Simulation summary

At the HSE06 level, Co on the Ni site in Ca$_3$Ni$_6$Pd$_2$Pt in C2/m (substituted fraction x = 1/18) (remark: doubtful: it includes the strain energy of another functional's geometry) shows a ΔE$_{sub}$ of -0.18 eV. According to PET-OMat-S (machine-learned potential), Sn on the As site (12-fold site) in As$_3$Ca$_2$Mg$_5$N$_2$ in I4/mmm (substituted fraction x = 1/12) has a ΔE$_{sub}$ of 1.40 eV. According to PET-MAD-S 1.6 (machine-learned potential), Se on the P site in BaGaO$_8$P$_2$ in C2/m (substituted fraction x = 1/8) has a ΔE$_{sub}$ of 4.67 eV. At the HSE06 level, Mo on the Cr site in CrRh$_3$ in Pm$\bar{3}$m (substituted fraction x = 1/8) shows a ΔE$_{sub}$ of -0.48 eV. According to WC, Hg on the Al site (next to 6 Ni) in AlCuNiZr in P$\bar{3}$m1 (substituted fraction x = 1/8) (remark: doubtful: it includes the strain energy of another functional's geometry) has a ΔE$_{sub}$ of 1.17 eV. According to LDA, Se on the Te site in AlTe$_2$Zr$_6$ in P31m (substituted fraction x = 1/6) (remark: doubtful: it includes the strain energy of another functional's geometry) has a ΔE$_{sub}$ of -0.56 eV. At the PBEsol level, La on the Sc site in BiPSc$_2$ in R$\bar{3}$m (substituted fraction x = 1/14) shows a ΔE$_{sub}$ of 0.05 eV. At the HSE06 level, Bi on the Sn site in Mo$_2$S$_{10}$Sn$_2$W in P1 (substituted fraction x = 1/4) (remark: doubtful: it includes the strain energy of another functional's geometry) shows a ΔE$_{sub}$ of 0.80 eV.